Computed values

Q: What does r2SCAN give for CaY₄O₆ in #63?
A: The bulk modulus is 134 GPa.

Q: What does r2SCAN give for Cu₃GeSe₄ in #121?
A: The bulk modulus is 72 GPa.

Q: What does r2SCAN give for Tb3Ni6Ge2 in Im-3m?
A: The bulk modulus is 122 GPa.

Q: What does r2SCAN give for La₃Ni₄P₄O₂ in #139?
A: The bulk modulus is 105 GPa.

Q: What does r2SCAN+rVV10 give for Sb(TeO₃)Cl in #62?
A: The bulk modulus is 35 GPa.

Q: What does r2SCAN+rVV10 give for Mg₄HgSe₅ in #160?
A: The bulk modulus is 51 GPa.

Task: estimate the r2SCAN result for TbPt2Al in P63/mmc.
Answer: bulk modulus 139 GPa

Q: What does r2SCAN+rVV10 give for Zn₃In₂Te₆ in #5?
A: The bulk modulus is 37 GPa.

Q: What does r2SCAN+rVV10 give for Y₄TlS₂ in #63?
A: The bulk modulus is 79 GPa.

Q: What does r2SCAN+rVV10 give for Ho₄In₃ in #148?
A: The bulk modulus is 64 GPa.

Q: What does r2SCAN give for ErCuGe in P63mc?
A: The bulk modulus is 100 GPa.

Q: What does r2SCAN+rVV10 give for RbNdTe4 in P4/nbm?
A: The bulk modulus is 30 GPa.

Q: What does r2SCAN give for Ta₇Mo in #229?
A: The bulk modulus is 211 GPa.

Q: What does r2SCAN give for La₂WN₃ in #12?
A: The bulk modulus is 171 GPa.

Q: What does r2SCAN give for RhIr7 in Fm-3m?
A: The bulk modulus is 367 GPa.

Q: What does r2SCAN give for HfTa₄As₄ in #87?
A: The bulk modulus is 126 GPa.

Q: What does r2SCAN+rVV10 give for MgGeTeO₆ in #149?
A: The bulk modulus is 144 GPa.

Task: estimate the r2SCAN result for Ba₃Nb₂O₂(PO₄)₄ in #2.
Answer: bulk modulus 54 GPa

Task: estimate the r2SCAN result for MgSnO3 in R3c.
Answer: bulk modulus 176 GPa

Q: What does r2SCAN give for LaMg₂Si₂ in #123?
A: The bulk modulus is 69 GPa.

Q: What does r2SCAN+rVV10 give for melilite-type Sr₂ZnGe₂O₇?
A: The bulk modulus is 89 GPa.

Q: What does r2SCAN give for Ni2HfSb in P63/mmc?
A: The bulk modulus is 151 GPa.

Q: What does r2SCAN give for Cu₅Au₇ in #123?
A: The bulk modulus is 156 GPa.

Task: estimate the r2SCAN result for Sc₃AlB in #221.
Answer: bulk modulus 83 GPa

Q: What does r2SCAN+rVV10 give for AgIn₃₂As₇P₂₄ in #35?
A: The bulk modulus is 65 GPa.

Task: estimate the r2SCAN result for Ti₂W₂C₃ in #166.
Answer: bulk modulus 300 GPa

Task: estimate the r2SCAN result for Mg₅Au₂Cd₄ in #12.
Answer: bulk modulus 60 GPa

Q: What does r2SCAN give for Ba24Sr7PrO32 in R3m?
A: The bulk modulus is 75 GPa.

Q: What does r2SCAN give for SrCu₄Au₈ in #139?
A: The bulk modulus is 125 GPa.

Task: estimate the r2SCAN result for Hg₁₅Cd₁₆NiO₁₆Se₁₆ in #1.
Answer: bulk modulus 62 GPa

Task: estimate the r2SCAN result for Ti₁₆AlSi₃₁ in #5.
Answer: bulk modulus 148 GPa

Task: estimate the r2SCAN+rVV10 result for Sr3RhZn3 in C2/m.
Answer: bulk modulus 36 GPa